Simulation summary

* orthorhombic scandium manganese lead silicide (Sc2Mn2PbSi) in Imma, no. 74: MACE-MPA-0 (machine-learned potential) bulk modulus B 77 GPa